Simulation summary

At the r2SCAN level, triclinic KIO₃ in P1, triclinic shows an electronic part of the relative permittivity (ε_el) of 3.21, a frequency of the lowest Γ-point optical mode of 43 cm^-1, a highest optical phonon frequency for q → 0 including the nonanalytic term of 812 cm^-1 and a mean polar phonon frequency of 96 cm^-1.

According to r2SCAN, trigonal BeTa₂Se₂ in P3̄m1, trigonal has a transport spin polarization (negative if minority spins dominate) of 0.0 %, a smallest unscreened plasma frequency for any polarisation direction of 1.06 eV, a largest principal plasma frequency of 3.25 eV, a resistivity × mean free path (ρλ) of 31.7 10⁻¹⁶ Ω m², a resistivity–mean free path product along the most favorable axis of 22.2 10⁻¹⁶ Ω m² and a resistivity scaling figure of merit ρ_0 × λ (worst axis) of 218.5 10⁻¹⁶ Ω m².